hexagonal MgGa₂SiO₆ (space group P-6m2); GGA-PBEsol; cell volume per atom 10.0 Å^3/atom
rhombohedral WSi₄C₅ (space group R3m); PET-OMat-S (machine-learned potential); elastic stiffness constant C44 99.59 GPa; VRH Poisson's ratio 0.243; longitudinal sound speed in the polycrystalline material 8.484 km s⁻¹; polycrystalline shear wave velocity 4.940 km s⁻¹; Debye temperature derived from elastic moduli 734.1 K